Within HSE06, a Ga atom (bonded to 3 N at 1.85 to 1.89 Å; 4.6 Å from the defect's centre; 1.2 Å into the GaN from the interface) at an N vacancy with added 2 H (charge +3; 0.3 Å into the amorphous SiO2 from the interface) in a stack of SiO2-covered GaN(1-100) (remark: one small model of the interface; atoms move off their sites; the passivant doesn't stay bonded at the defect; a lower structure may be missing) is found to have an intrinsic-atomic-orbital (IAO) charge of Ga (ground state) of 0.98 e.